Task: estimate the r2SCAN result for ScZrSb (I4/mmm, tetragonal).
Answer: Drude plasma frequency 3.47 eV, √⟨v_F²⟩ 3.12 ×10⁵ m/s, resistivity–mean free path product (ρλ) 14.3 ×10⁻¹⁶ Ω m², ħω_p,min 2.49 eV, ħω_p (max) 3.86 eV and best-axis ρλ 11.6 ×10⁻¹⁶ Ω m²

Q: What does r2SCAN give for Ba₃CuGa₄ (Pmmn, orthorhombic)?
A: The Drude plasma frequency is 2.02 eV, the √⟨v_F²⟩ is 3.38 ×10⁵ m/s, the resistivity–mean free path product (ρλ) is 47.0 ×10⁻¹⁶ Ω m², the ħω_p,min is 0.89 eV, the ħω_p (max) is 3.07 eV and the best-axis ρλ is 23.2 ×10⁻¹⁶ Ω m².